Simulation summary

Compound, Space group, Case, Method, Average nearest-neighbor outward relaxation at the defect site [Å], max. displacement of host atoms [Å]
CsLaZnTe3, "Cmcm, no. 63", "neutral Cs monovacancy, 36-atom cell", DFT-PBE, 0.003, 0.190
OsPt4, "R-3m, no. 166", "neutral Os monovacancy, 35-atom cell", DFT-r2SCAN, -0.015, 0.125
wurtzite magnesium telluride, "P6_3mc, no. 186", "neutral Te monovacancy, 36-atom cell", DFT-PBE, -0.362, 0.522
Hf2ZrTiO8, "I-4, no. 82", "neutral Ti monovacancy, 48-atom cell", DFT-r2SCAN, 0.163, 0.165